compound & space group & system & theory & remark & result \\
\hline
T′-phase lanthanum copper oxide & - & Eu replacing La (Eu_La), 1 in 10 & DFT (PBEsol) & - & lattice constant a 3.951 Å; lattice constant c 12.43 Å; mean distance from the doped site to its 4 nearest neighbours 2.288 Å; change in volume per atom -1.090 % \\
double perovskite Sr2AlTaO6 & Fm-3m & Pb substituting for Ta, 1 in 4 & DFT (PBEsol) & - & lattice constant a 7.825 Å; mean distance from the doped site to its 6 nearest neighbours 2.112 Å; change in volume per atom 2.154 % \\
TaW₇ & Pm-3 & - & r2SCAN meta-GGA & - & lattice constant a 5.081 Å \\
SrMg5 & P6/mmm & Ca substituting for Sr, 1 in 12 & r2SCAN meta-GGA & - & lattice constant a 6.193 Å; lattice constant c 5.017 Å; mean distance from the doped site to its 18 nearest neighbours 3.823 Å; change in volume per atom -0.391 % \\
CoFe₂Pt₉ & P4/mmm & - & r2SCAN meta-GGA & not the ground state & lattice constant a 3.884 Å; lattice constant c 11.65 Å \\
AlAu₂Ti & P4/mmm & - & r2SCAN meta-GGA & - & lattice constant a 3.072 Å; lattice constant c 6.980 Å; density 11.82 g/cm³; mean distance to the nearest neighbour 2.750 Å; shortest distance between two atoms 2.712 Å \\
Cu₂GeLaSi & I4mm & Bi replacing Si (Bi_Si), 1 in 5 & r2SCAN meta-GGA & - & lattice constant a 4.229 Å; lattice constant c 10.17 Å; mean distance from the doped site to its 5 nearest neighbours 2.744 Å; change in volume per atom 3.684 % \\
CuBC4N4 & P-43m & Cl substituting for Cu, 1 in 4 & r2SCAN meta-GGA & - & lattice constant a 5.478 Å; mean distance from the doped site to its 4 nearest neighbours 2.454 Å; change in volume per atom 5.244 % \\
As₂MgZr₂ & P4/mbm & Sc replacing Zr (Sc_Zr), 1 in 12 & r2SCAN meta-GGA & - & lattice constant a 7.342 Å; lattice constant c 3.607 Å; mean distance from the doped site to its 13 nearest neighbours 3.114 Å; change in volume per atom 0.007 % \\
CdO₈Sn₇ & Pmm2 & - & r²SCAN+rVV10 & - & lattice constant a 3.765 Å; lattice constant b 15.17 Å; lattice constant c 4.697 Å; density 6.629 g/cm³; mean distance to the nearest neighbour 2.173 Å; mean spacing of the layers 4.697 Å \\
CoFeMn₂ & R3m & - & DFT (PBEsol) & - & lattice constant a 2.427 Å; lattice constant c 23.88 Å; density 9.187 g/cm³; mean distance to the nearest neighbour 2.421 Å; shortest distance between two atoms 2.415 Å \\
Ir₁₅SbSi₂₀ & Cm & - & r2SCAN meta-GGA & - & lattice constant a 11.76 Å; lattice constant b 7.451 Å; lattice constant c 12.74 Å \\
ε-indium(II) selenide & - & Pb replacing Se (Pb_Se) (site 1 of 2), 6.25% Pb & r²SCAN+rVV10 & - & lattice constant a 4.002 Å \\
Al₃InN₆Sc₂ & P-3m1 & - & r2SCAN meta-GGA & - & lattice constant a 3.049 Å; lattice constant c 14.93 Å \\
AgLa₅Sn₂ & I4/mmm & - & r2SCAN meta-GGA & - & lattice constant a 7.280 Å; lattice constant c 9.240 Å \\
Ni₃Pd₅ & P4/mmm & Ag replacing Ni (Ag_Ni) (site 1 of 2), 16.7% Ag & DFT (PBEsol) & - & lattice constant a 2.703 Å; lattice constant c 14.77 Å; mean distance from the doped site to its 12 nearest neighbours 2.706 Å; change in volume per atom 2.799 % \\
TiPdZn2 & F-43m & - & r2SCAN meta-GGA & - & lattice constant a 6.143 Å; density 8.169 g/cm³; mean distance to the nearest neighbour 2.660 Å; shortest distance between two atoms 2.660 Å \\
Hf2TiPt2Ni2As4 & Pm & Cu substituting for Ni (9-fold site), 1 in 6 & r2SCAN meta-GGA & - & lattice constant a 6.419 Å; lattice constant b 3.838 Å; lattice constant c 7.405 Å; mean distance from the doped site to its 9 nearest neighbours 2.607 Å; change in volume per atom 0.599 % \\
Ba2CuZn & Amm2 & - & r2SCAN meta-GGA & - & lattice constant a 4.625 Å; lattice constant b 4.781 Å; lattice constant c 12.38 Å; density 4.895 g/cm³; mean distance to the nearest neighbour 2.949 Å; shortest distance between two atoms 2.578 Å \\
As₂BaNi₂O₈ & R-3 & In replacing Ni (In_Ni), 1 in 8 & r2SCAN meta-GGA & - & lattice constant a 4.994 Å; lattice constant c 23.68 Å; mean distance from the doped site to its 6 nearest neighbours 2.146 Å; change in volume per atom 1.702 % \\
Bi₂S₃Sb₂Te₃ & - & Zr replacing Bi (Zr_Bi) in a sheet, 1 in 4 & r2SCAN meta-GGA & - & lattice constant a 4.134 Å; lattice constant b 7.047 Å; height between the outermost atoms 7.928 Å; mean distance from the doped site to its 6 nearest neighbours 2.723 Å; change in area per atom -1.427 % \\
Cd₄Te₇Zn₃ & Imm2 & Sb replacing Cd (Sb_Cd) (site 4 of 4), 1 in 8 & HSE06 hybrid DFT & - & lattice constant a 4.494 Å; lattice constant b 4.486 Å; lattice constant c 46.04 Å; mean distance from the doped site to its 4 nearest neighbours 3.069 Å; change in volume per atom 1.891 % \\
O₄TiV & I4₁md & - & r2SCAN meta-GGA & - & lattice constant a 6.446 Å; lattice constant c 5.851 Å; density 4.448 g/cm³; mean distance to the nearest neighbour 1.843 Å; shortest distance between two atoms 1.832 Å \\
As₂Au₃La & P-1 & Ba replacing La (Ba_La), 1 in 4 & DFT (PBEsol) & - & lattice constant a 4.380 Å; lattice constant b 7.863 Å; lattice constant c 8.565 Å; mean distance from the doped site to its 12 nearest neighbours 3.368 Å; change in volume per atom 0.120 % \\
Al₅As₃InSb₃ & P3m1 & Pb replacing In (Pb_In), 1 in 4 & r2SCAN meta-GGA & - & lattice constant a 4.258 Å; lattice constant c 20.89 Å; mean distance from the doped site to its 4 nearest neighbours 2.774 Å; change in volume per atom 0.989 % \\
Ni3Ge4 & C2/m & - & r2SCAN meta-GGA & - & lattice constant a 6.511 Å; lattice constant b 3.740 Å; lattice constant c 8.522 Å; density 7.724 g/cm³; mean distance to the nearest neighbour 2.393 Å; mean distance from Ge to its 6 nearest neighbours 2.478 Å \\
MgCu2-type terbium dialuminide & - & Y replacing Tb (Y_Tb), 1 in 8 & DFT (PBEsol) & - & lattice constant a 7.780 Å; mean distance from the doped site to its 16 nearest neighbours 3.267 Å; change in volume per atom 0.186 % \\
Ir₈Mo & I4/mmm & - & r2SCAN meta-GGA & - & lattice constant a 8.181 Å; lattice constant c 3.848 Å; density 21.07 g/cm³; mean distance to the nearest neighbour 2.690 Å; shortest distance between two atoms 2.665 Å \\
TiP-type zirconium monophosphide & - & Nb replacing Zr (Nb_Zr), 1 in 16 & r2SCAN meta-GGA & - & lattice constant a 3.702 Å; lattice constant c 12.50 Å; mean distance from the doped site to its 6 nearest neighbours 2.610 Å; change in volume per atom -0.895 % \\
cubic Laves phase Co₂Ti & - & Ag replacing Ti (Ag_Ti), 1 in 16 & DFT (PBEsol) & - & lattice constant a 6.557 Å; mean distance from the doped site to its 16 nearest neighbours 2.759 Å; change in volume per atom 0.180 % \\
In6P2As3Sb & P1 & - & r2SCAN meta-GGA & - & lattice constant a 4.322 Å; lattice constant b 7.499 Å; lattice constant c 11.45 Å \\
Ge₂LaNiZn & I-4m2 & Au replacing Zn (Au_Zn), 1 in 5 & r2SCAN meta-GGA & - & lattice constant a 4.207 Å; lattice constant c 10.38 Å; mean distance from the doped site to its 4 nearest neighbours 2.530 Å; change in volume per atom 1.042 % \\